{"compound": "Si(110), with one H on each top Si atom", "system": "etch step (*Si)(*SiH)2Si• + FNO(g) → (*Si)(*SiH)2SiF + NO(g) (the dangling bond taking F from FNO), 1.25 nm² cell", "method": "rev-vdW-DF2//r2SCAN+rVV10", "remark": "r2SCAN+rVV10 missed its lab check on barriers; other bonds change too; semilocal DFT tends to lower or remove radicals' barriers", "ΔE‡ measured from the separated reactants [eV]": -1.10}
{"compound": "β-Si3N4(0001) with 6.0 NH2 and 6.0 NH per nm²", "system": "reaction N-AlEt2* + NH3 + NH3 → N-AlEt(NH2)* + C2H6 + NH3 (co-reactant's ligand exchange; following N-H* + AlEt3 → N-AlEt2* + C2H6; the grafted Al is bonded to one N and two NH2 of the surface), 1.50 nm² cell", "method": "transition-state theory on RPBE//r2SCAN+rVV10", "remark": "r2SCAN+rVV10 missed its lab check on barriers; other bonds change too", "log10 surface reaction rate constant (s⁻¹, from the adsorbed state, 100 °C)": -3.5, "log10 surface reaction rate constant (s⁻¹, from the adsorbed state, 200 °C)": -0.2, "log10 surface reaction rate constant (s⁻¹, from the adsorbed state, 300 °C)": 2.0, "log10 surface reaction rate constant (s⁻¹, from the adsorbed state, 400 °C)": 3.5}